First-principles data

formula & space group & case & theory & remark & result & experiment \\
\hline
ordered MoS$_{0.5}$Se$_{1.5}$ & P3m1 & neutral S vacancy, 24-atom host supercell, chemical potentials taken from the elemental phases & r²SCAN & doubtful: it includes the strain energy of another functional's geometry & formation energy 3.24 eV & - \\
alpha-cristobalite SiO$_{2}$ & - & (001) surface, t$_{film}$ = 8.8 Å & r²SCAN & doubtful: it includes the strain energy of another functional's geometry & surface energy σ 2.21 J/m² & SiO2 (amorphous): mean surface energy 0.259 J/m² (296 K, surface enthalpy, dried precipitated silica gel, heat of solution calorimetry) \\
LaAgF4 & R-3m & (11-20) surface, 6.2 Å film & PBEsol & - & E$_{vac}$ − E$_{CBM}$ 2.85 eV & - \\
In$_{3}$AsSb$_{2}$ & I$\bar{4}$m2 & (100) surface, t$_{film}$ = 6.9 Å & PET-OMat-S (machine-learned potential) & - & surface energy σ 0.39 J/m² & - \\